First-principles data

r2SCAN+rVV10 on r2SCAN geometries run on single Li impurity atom in densified SiO2 glass, charge state q = +1, electron chemical potential at midgap, average over the cells' most stable sites (remark: not checked against measurements; the glass is a bond-switching model) finished: solution energy (against bulk Li) = -2.05 eV, solution energy (against a free Li atom) = -3.67 eV
binary-encounter-Bethe (BEB) theory on Hartree-Fock orbitals with an ωB97M-V threshold run on gaseous ZrF(OH), name: fluoro(hydroxo)zirconium (remark: not checked against measurements; its ionization threshold is unsure; Hartree-Fock's electronic state may differ from DFT's; a ground state's spin is unsure) finished: total electron-impact ionization cross section at 50 eV = 6.96 Å², total electron-impact ionization cross section at 70 eV = 7.42 Å², total electron-impact ionization cross section at 100 eV = 7.38 Å², total electron-impact ionization cross section at 200 eV = 6.14 Å², total electron-impact ionization cross section at 500 eV = 3.79 Å², total electron-impact ionization cross section at 1000 eV = 2.35 Å²
r2SCAN+rVV10 run on amorphous phase of Si4O5N2, reaction Si-N + HF → Si-F + H-N of one molecule with one Si-N bond, at one 1.73 Å bond picked as typical, with the attacked Si bonded to 2 O and 2 N, and the leaving N to 3 Si at angles of 107° and 129° to the bond, in the product (remark: a learned potential made the glass; the attacked bond doesn't fully break) finished: distance from the attacked Si to the leaving N = 1.90 Å, distance from the attacked Si to the molecule's F = 1.69 Å, distance from the molecule's F to the transferred H = 2.04 Å, distance from the leaving N to the transferred H = 1.05 Å
RPBE on r2SCAN geometries run on Ru (space group P63/mmc), Ru-site In at the energy barrier top for 1/3[-12-10] shear on (10-10) (remark: not checked against measurements) finished: segregation energy (on the site nearest the fault plane, negative if bound) = -0.716 eV
RPBE on r2SCAN geometries run on Ru substituting for W in amorphous W2N, sample mean, one value per site (remark: not checked against measurements; a learned potential made the glass; sites were chosen for an easy hop of the host's atom) finished: binding energy to a neighbouring W vacancy (positive if they attract) = 0.07 eV, barrier to hop into a neighbouring W vacancy = 1.54 eV, activation energy of the vacancy hop relative to W's own (barrier difference less binding) = -0.12 eV
ωB97X-D3(BJ) run on gaseous BMe2I, name: iododimethylborane finished: zero-point energy = 2.118 eV
RPBE + transition-state theory with a kT/h prefactor run on a Si dangling bond (backed by two Ge and one Si) near the interface of HfO2/SiO2 on Si0.75Ge0.25(001) strained to Si, 0.6 Å into the Si0.75Ge0.25 from interface 4, the lower (001) face of Si0.75Ge0.25 against SiO2, total charge 0, reaction: Si• + H2O → Si-OH + H (remark: one path at one site in one model; the released atom ends up bonded, not free; may include a change elsewhere in the stack; not checked against measurements) finished: log10 of the zero-point-corrected forward rate per second (at 125 °C) = 0.9, log10 of the zero-point-corrected forward rate per second (at 400 °C) = 6.0, log10 of the zero-point-corrected reverse rate per second (at 125 °C) = 1.2, log10 of the zero-point-corrected reverse rate per second (at 400 °C) = 6.2
HSE06 hybrid DFT run on B4 ZnO, nearest-neighbor Mg_Zn–Va_Zn pair, charge -1, spin 1/2, about Cs symmetry, nucleus: Zn with 4 O at 1.96 to 1.99 Å, 3.56 Å from the atom with the most spin, mean of 2 alike finished: quadrupole coupling eQVzz/h of ⁶⁷Zn = 3.53 MHz, field-gradient asymmetry η = 0.58, net spin on the atom (in its Voronoi cell) = -0.001 electrons
HSE06 on r2SCAN+rVV10 geometries run on Pca2_1 Hf0.5Zr0.5O2 (010) slab in vacuum (6 cation layers), polar axis: c, ordering: alternate Hf and Zr planes, adsorbate loading per face: 2 NH3 per 27 Å² (remark: not checked against measurements) finished: surface energy (mean of both faces, relative to the crystal and free NH3 at 0 K) = 0.59 J/m², energy relative to the bulk monoclinic (P21/c) phase and free NH3 at 0 K = 229.7 meV per cation, energy of the crystal that it was cut from relative to the bulk monoclinic (P21/c) phase = 66.5 meV per cation, energy change from the bare film (per NH3 taken up, negative if favorable) = -1.026 eV
HSE06+rVV10 on r2SCAN+rVV10 geometries run on Nb/1H-WS2 free-standing monolayer with one S2 double vacancy, both S atoms of a column removed (one Nb atom) (remark: the same calculation in r2SCAN+rVV10 missed its lab check) finished: binding energy (at its deepest site, against the free atom, positive if bound) = 5.14 eV, energy relative to the free atom (at the transition state for passing through) = -1.14 eV, energy relative to an adatom on the pristine sheet (at its deepest site) = -3.04 eV, energy relative to an adatom on the pristine sheet (at the transition state for passing through) = 0.96 eV
PW6B95-D3(BJ)//ωB97X-D3(BJ) run on the gas-phase protolysis SiH2Cl2 + H2O2 → SiH2ClOOH + HCl finished: reaction enthalpy at 298 K = 2.0 kJ/mol
PBEsol ΔSCF on r2SCAN+rVV10 geometries run on p(2×1)-O/Mo(110) (0.5 ML, threefold hollow), O atom (bonded to C and Al, and to 2 Mo of the surface) of intact adsorbed AlMe2(OiPr), areal coverage of 0.89 per square nanometer (remark: not checked against measurements; at best metastable, as a reacted form is lower) finished: core-level O 1s binding-energy shift (relative to O bonded to C and Al in gaseous AlMe2(OiPr), after adding the adsorbate-free surface's work function) = 0.08 eV
HSE06 on r2SCAN geometries run on a-InGaZnO4 (cooling rate 270 K/ps), In atom (neighbours O at 2.06, 2.10, 2.15, 2.19 and 2.21 Å; nearest metal Ga at 2.99 Å; 2.48 Å from the defect) at an O vacancy (charge +1; the missing O was bonded to 1 In, 1 Ga and 1 Zn; nearest metals Zn at 1.7 Å, Ga at 2.1 Å, In at 2.5 Å, Ga at 3.2 Å and Ga at 3.5 Å) (remark: a learned potential made the glass; this form is never the stable one in HSE06) finished: net s spin on the atom (in its PAW sphere) = 0.003 electrons, net p spin on the atom (in its PAW sphere) = 0.006 electrons, net d spin on the atom (in its PAW sphere) = 0.006 electrons
a collision-limit estimate on PBE0-D3(BJ) run on gas-phase reaction TiMe2 → TiMe + Me (remark: not checked against measurements) finished: log10 of an upper bound on the high-pressure rate constant in s⁻¹ (200 °C) = -11.3, log10 of an upper bound on the high-pressure rate constant in s⁻¹ (300 °C) = -6.4, log10 of an upper bound on the high-pressure rate constant in s⁻¹ (400 °C) = -3.0
transition-state theory on optB88-vdW//r2SCAN+rVV10 (no better than guessing on published processes) run on NH2/NH-terminated a-Si3N4 (4.3 and 4.3 nm⁻², respectively) versus OH-terminated a-SiO2 (4.1 nm⁻²), initial uptake of HfCl4 after the inhibitor acetic acid (100 Pa; a full layer wherever it stays), P_prec = 10 Pa (remark: r2SCAN+rVV10 missed its lab check on sticking probabilities; first steps on ideal surfaces, not a film's selectivity; one patch of a glass that a learned potential made; the limits are for a further step that takes 1 s or no time; the slab has a lower form; this approach missed its lab check on selectivity; uptake on Si3N4 may be too high; uptake on SiO2 may be too low) finished: lower limit of log10 of the uptake rate on Si3N4 over that on SiO2 (150 °C) = 0.0, upper limit of log10 of the uptake rate on Si3N4 over that on SiO2 (150 °C) = 2.3
RPA@PBEsol on r2SCAN+rVV10 geometries run on a parallel bilayer of SnSe2 on HfSe2 midway between AbC AbC and AbC BcA stacking, sites lettered from the bottom, anions in capitals, strained to a common lattice (remark: not checked against measurements; sensitive to the layer spacing, which this method didn't relax) finished: energy relative to AbC AbC stacking = 25.08 meV per unit cell
r2SCAN meta-GGA run on interstitial Ru in amorphous Si2N2O, charge state q = +3, electron chemical potential at midgap, average over the cells' most stable sites (remark: not checked against measurements; a learned potential made the glass; the guest binds to a flaw of the glass in some cells) finished: solution energy (against bulk Ru) = 8.12 eV, solution energy (against a free Ru atom) = 1.85 eV
r2SCAN with HSE06 band edges run on 4H-SiC, Cr_Si defect, Wyckoff 2b site, 4-fold coordinated by C, mean neighbour distance 1.89 Å (remark: this method missed its lab check on levels) finished: zero phonon line (electron capture at charge +1) = 2.64 eV, relaxation energy (electron capture at charge +1) = 0.31 eV, mean phonon energy (electron capture at charge +1) = 93 meV, lower bound on the Huang Rhys factor (electron capture at charge +1) = 3.3, classical barrier to nonradiative capture (electron capture at charge +1) = 4.42 eV, emission width at 300 K (electron capture at charge +1) = 0.41 eV
r2SCAN+rVV10 run on wurtzite Al0.67Sc0.33N(0001) capacitor with short-circuited Al(111) electrodes, 8 cation planes thick, ordered alloy with zigzag chains of the rarer cation, fcc Al strained to fit the film, abrupt single-domain model, with 1 N added for each outermost cation at its top interface, polarized toward the top interface, planes counted from the interface that the polarization points away from (remark: not checked against measurements; an electrode reconstructed) finished: mean cation Bader charge in cation plane 1 = 2.22 e, mean cation Bader charge in cation plane 2 = 2.23 e, mean cation Bader charge in cation plane 3 = 2.22 e, mean cation Bader charge in cation plane 4 = 2.23 e, mean cation Bader charge in cation plane 5 = 2.23 e, mean cation Bader charge in cation plane 6 = 2.23 e
r2SCAN meta-GGA run on amorphous 3:1:2 indium-gallium-zinc oxide, O atom (bonded to 2 In, 1 Ga and 1 Zn; 3.76 Å from the defect) at interstitial H (charge +1; as a hydroxyl; nearest metals In at 2.4 Å, In at 2.6 Å, In at 2.8 Å, In at 2.9 Å and In at 3.4 Å) (remark: not checked against measurements; a learned potential made the glass; without the cell's charged background, about 0.2 eV higher per unit of positive charge; with the core hole its sign may differ) finished: initial-state O 1s binding-energy shift (relative to its element's mean in the defect-free film) = 0.36 eV, initial-state O 1s binding-energy shift (relative to the same atom without the defect) = -0.03 eV
HSE06 ΔSCF on r2SCAN+rVV10 geometries run on hydroxylated monoclinic HfO2(-111), with 2.3 terminal OH and 2.3 bridging OH per nm², Cl atom (in Cl3Si; bonded to Si, and to Hf of the surface; one of 2 alike) of reacted SiCl4 (split into Cl3Si (on Hf and O) and Cl (on Hf)), coverage 0.76 per nm² (remark: its lab check passed, but had no case like this; other products may be lower) finished: core-level Cl 2p3/2 binding energy (from the vacuum level of the adsorbate-free surface, calibrated to one measured line) = 204.79 eV
HSE06 on r2SCAN geometries run on amorphous 3:1:1 indium-gallium-zinc oxide, O atom (bonded to 2 In, 1 Ga and 1 Zn; 2.89 Å from the defect) at interstitial H (charge -1; as H on metal; nearest metals Zn at 1.7 Å, In at 1.9 Å, In at 3.0 Å, In at 3.3 Å and Ga at 3.4 Å) (remark: such values missed their lab check; a learned potential made the glass; usually not the lowest form at this charge) finished: quadrupole coupling C_Q of ¹⁷O = 3.20 MHz
r2SCAN meta-GGA run on Al3Sc (space group Pm-3m), substrate-free layer, 0.71 nm thick, parallel to the (111) plane, 3-atomic-layer-thick film (remark: this method missed its lab check on elements' work functions) finished: work function = 4.24 eV
r2SCAN+rVV10 run on β-Si3N4(0001) covered with NH2 (6.0 nm⁻²) and NH (6.0 nm⁻²), band of the antisymmetric C-H stretch of CH3 bonded to N (the 3rd highest in wavenumber of 3 such; 4 modes per cell) at the reacting site after the step N-H* + HfCp(NMe2)3 → N-Hf(C5H5)(NMe2)2* + HNMe2, slab model with a cell area of 1.5 nm² (remark: not checked against measurements; the product may have lower forms) finished: infrared intensity (per cell, field normal to the surface) = 29 km/mol